Simulation summary

intermetallic Li₂Pd₂In (space group P3̄m1, No. 164)
functional: r2SCAN+rVV10
ΔEf: -0.37 eV atom⁻¹

PrOs2 (space group P63/mmc)
functional: r2SCAN+rVV10
ΔEf: -0.06 eV atom⁻¹

RbNaNi2Ir2AlSi3 (space group P4mm)
functional: r2SCAN+rVV10
ΔEf: -0.40 eV atom⁻¹

sodium nickel oxide (NaNi₃O₆) (space group C2/m, No. 12)
functional: r2SCAN+U
ΔEf: -1.04 eV atom⁻¹

sodium tantalum oxide (Na₃TaO₄) (space group Pnma, No. 62)
functional: r2SCAN+rVV10
ΔEf: -2.43 eV atom⁻¹

intermetallic Pd₂CuGa (space group P4/mmm, No. 123)
functional: r2SCAN meta-GGA
ΔEf: -0.48 eV atom⁻¹

strontium lanthanum nickel sulfide (SrLa₂NiS₂) (space group P3̄m1, No. 164)
functional: r2SCAN meta-GGA
ΔEf: -1.62 eV atom⁻¹

LiCd2Al5Te10 (space group I-4)
functional: r2SCAN+rVV10
ΔEf: -0.61 eV atom⁻¹

titanium ruthenium telluride (TiRuTe) (space group F4̄3m, No. 216)
functional: r2SCAN+rVV10
ΔEf: -0.69 eV atom⁻¹

TaSeBr (space group Pmn2₁, No. 31)
functional: vdW-DF-cx
ΔEf: -0.83 eV atom⁻¹

gadolinium manganese oxide (Gd₆MnO₁₂) (space group R3̄, No. 148)
functional: r2SCAN meta-GGA
ΔEf: -3.21 eV atom⁻¹

copper hafnium telluride (CuHfTe₂) (space group P3m1, No. 156)
functional: r2SCAN meta-GGA
ΔEf: -0.45 eV atom⁻¹